Task: estimate the r2SCAN with HSE06 band edges result for Ru2Si/Si(111), with Sc segregation (remark: this method failed its lab check).
Answer: electron barrier 0.50 eV and hole barrier 0.61 eV

Task: estimate the r2SCAN with HSE06 band edges result for Y5Sn3 on Si(111) (remark: this method failed its lab check).
Answer: electron barrier 0.37 eV and hole barrier 0.75 eV

Q: What does r2SCAN with HSE06 band edges give for Pt3In/Cd2SeTe(110) (remark: this method failed its lab check)?
A: The electron barrier is 0.23 eV and the hole barrier is 0.86 eV.

Q: What does r2SCAN+rVV10 with HSE06 band edges give for MgGeP2(110) with a Ru4Si3(001) overlayer (remark: this method failed a lab check: a barrier's change between two metals on one substrate)?
A: The electron barrier is 0.79 eV and the hole barrier is 1.29 eV.

Q: What does r2SCAN with HSE06 band edges give for Gd3Si5/InGaAs2(110) (remark: this method failed a lab check: a barrier's change between two contacts on one III–V crystal; this method failed a lab check: a barrier's change between two nitrides or other such compounds on Si or Ge; 4f levels left out)?
A: The electron barrier is -0.05 eV and the hole barrier is 0.57 eV.

Task: estimate the r2SCAN with HSE06 band edges result for YZn/diamond(110) (remark: this method failed its lab check).
Answer: electron barrier 4.27 eV and hole barrier 1.02 eV

Task: estimate the r2SCAN+rVV10 with HSE06 band edges result for Cu2HgSiTe4(110) with a W2B(101) overlayer (remark: this method failed a lab check: a barrier's change between two metals on one substrate).
Answer: electron barrier 0.27 eV and hole barrier 0.42 eV

Task: estimate the r2SCAN with HSE06 band edges result for ScGa2/c-BN(110) (remark: this method failed its lab check).
Answer: electron barrier 2.90 eV and hole barrier 2.89 eV

Task: estimate the r2SCAN with HSE06 band edges result for YAu on β-Ga2O3(100) (remark: this method failed its lab check).
Answer: electron barrier 0.10 eV and hole barrier 4.09 eV

Task: estimate the r2SCAN+rVV10 with HSE06 band edges result for cubic LaAlO3(110) with a LaNi2(110) overlayer (remark: this method failed a lab check: a barrier's change between two metals on one substrate).
Answer: electron barrier 0.86 eV and hole barrier 4.01 eV

Task: estimate the r2SCAN+rVV10 with HSE06 band edges result for InGaZnO4(11-20) with an AlB2-type YSi2(10-10) overlayer (remark: this method failed a lab check: a barrier's change between two metals on one substrate).
Answer: electron barrier -0.06 eV and hole barrier 3.04 eV

Task: estimate the r2SCAN with HSE06 band edges result for Y5Ge3/AlGaSb2(001) (remark: this method failed its lab check).
Answer: electron barrier 0.24 eV and hole barrier 0.61 eV

Q: What does r2SCAN with HSE06 band edges give for YPt3/AlGaN2(000-1) (remark: this method failed its lab check)?
A: The electron barrier is 2.21 eV and the hole barrier is 1.97 eV.

Q: What does r2SCAN+rVV10 with HSE06 band edges give for the Ca(111)/Li2SiO3(100) (lithium metasilicate structure) interface?
A: The electron barrier is 1.30 eV.

Q: What does r2SCAN with HSE06 band edges give for Er5Ga3/4H-SiC(0001) (remark: this method failed its lab check; 4f levels left out)?
A: The electron barrier is 0.94 eV and the hole barrier is 2.19 eV.

Task: estimate the r2SCAN+rVV10 with HSE06 band edges result for the Mg(10-10)/1L antimonene contact (remark: the sheet didn't stay whole; this method failed a lab check: a barrier's change between two contacts, against spectra).
Answer: electron barrier 0.79 eV and hole barrier 0.679 eV

Task: estimate the r2SCAN+rVV10 with HSE06 band edges result for hexagonal CdS(0001)A with a hexagonal C(0001) overlayer (remark: this method failed a lab check: a barrier's change between two metals on one substrate).
Answer: electron barrier 0.77 eV and hole barrier 1.42 eV

Task: estimate the r2SCAN+rVV10 with HSE06 band edges result for Rb2PbCl6(111) with a 1T'-MoTe2(001) overlayer (remark: this method failed a lab check: a barrier's change between two metals on one substrate).
Answer: electron barrier 0.10 eV and hole barrier 2.18 eV

Task: estimate the r2SCAN with HSE06 band edges result for RhSi/CdSe(000-1) (remark: this method failed a lab check: a barrier's change between two contacts on one III–V crystal; this method failed a lab check: a barrier's change between two nitrides or other such compounds on Si or Ge).
Answer: electron barrier -0.01 eV and hole barrier 1.42 eV

Task: estimate the r2SCAN with hybrid band edges result for the amorphous B0.7Si0.3O1.65/GaN insulator-semiconductor interface (remark: a learned potential made the glass; this method failed a lab check: barrier for electrons).
Answer: electron barrier 4.506 eV

Task: estimate the r2SCAN+rVV10 with HSE06 band edges result for CdZnTe2(001) [zincblende (100)] with a ThP(100) overlayer (remark: this method failed a lab check: a barrier's change between two metals on one substrate).
Answer: electron barrier 0.36 eV and hole barrier 1.16 eV

Task: estimate the r2SCAN+rVV10 with HSE06 band edges result for RbTmO2(0001) with a Mo2C(101) overlayer (remark: this method failed a lab check: a barrier's change between two metals on one substrate; 4f levels left out).
Answer: electron barrier 4.37 eV and hole barrier 0.75 eV

Q: What does DFT (r2SCAN) give for aluminum contact on silicon, Al(001)/Si(001), with antimony replacing silicon at the interface (1.69×10¹⁴ cm⁻²) (remark: a lone dopant may differ; an idealized interface; this method failed its lab check)?
A: The electron barrier is 0.48 eV and the hole barrier is 0.30 eV.

Q: What does r2SCAN with HSE06 band edges give for SnP3/6H-SiC(0001) (remark: this method failed its lab check)?
A: The electron barrier is 0.32 eV and the hole barrier is 2.59 eV.